DFT results

When RbAg5Cl8 in P-1 is calculated with r2SCAN+rVV10, the V/N is 23.7 A^3/atom. When UAu2Si2 in P4/nmm is calculated with r2SCAN meta-GGA, the V/N is 19.0 A^3/atom. When Mg3Zr2Pt2 in R-3m is calculated with r2SCAN meta-GGA, the V/N is 19.8 A^3/atom. We ran r2SCAN meta-GGA on ScCm2TaO7 in Imma and found that its V/N is 13.3 A^3/atom. When KGdGe2O6 in C2/c is calculated with r2SCAN meta-GGA, the V/N is 14.7 A^3/atom. We ran r2SCAN meta-GGA on Rb2Np3RuO12 in R-3m and found that its V/N is 17.3 A^3/atom. We ran r2SCAN meta-GGA on NiCuZn in C2/c and found that its V/N is 11.6 A^3/atom. We ran r2SCAN meta-GGA on TlLa(SO3)2 in C2/c and found that its V/N is 17.2 A^3/atom.